First-principles data

formula & symmetry & case & method & result \\
\hline
Sc3MgRh & C2/m & - & r²SCAN & magnetisation 0.10 T; spin polarisation at Fermi level 26 % \\
ordered In$_{0.125}$Ga$_{0.875}$N & Cm, No. 8 & - & r²SCAN + SOC & valence spin splitting 0.00 meV; conduction spin splitting 0.00 meV \\
SrCuAuSn$_{2}$ & I-4m2, No. 119 & 119Sn Mössbauer spectroscopy & r²SCAN & isomer shift against CaSnO3 or SnO2 (Sn) 1.88 mm/s; quadrupole splitting (Sn) -0.74 mm/s; field gradient Vzz (Sn) 8.64 ×10²¹ V/m²; field gradient's asymmetry (Sn) 0.42 \\
SnSb$_{2}$O$_{6}$ & P-31m, No. 162 & - & r²SCAN & hole mass (in the ab plane) 0.76 m_e; hole mass (along c) 0.50 m_e \\
Y$_{3}$Ni$_{6}$Zn$_{5}$ & Immm, No. 71 & - & r²SCAN & volume 15.5 Å³/atom \\
C$_{14}$H$_{8}$Mn$_{2}$N$_{2}$O$_{10}$ & P2$_{1}$/c, No. 14 & - & r²SCAN+rVV10 shifted to the HSE06 gap & refractive index at long wavelengths 1.77; electronic permittivity 3.13; refractive index at 589 nm 1.82; birefringence at long wavelengths 0.260; birefringence at 589 nm 0.295; onset of direct absorption at 1 per μm 2.71 eV \\
La2CuGe & P21/m & - & r²SCAN & electrons per atom (filled shells, La 5d) 2.1; band centre from the Fermi level (filled shells, La 5d) -1.69 eV; electrons per atom (filled shells, La 4f) 0.1; band centre from the Fermi level (filled shells, La 4f) -1.37 eV; electrons per atom (filled shells, Cu 3d) 9.7; band centre from the Fermi level (filled shells, Cu 3d) -3.21 eV \\
CaNiZnGe2 & I-4m2 & - & r²SCAN & wavelength (dip in reflectance) 640 nm; reflectance (dip in reflectance) 36 % \\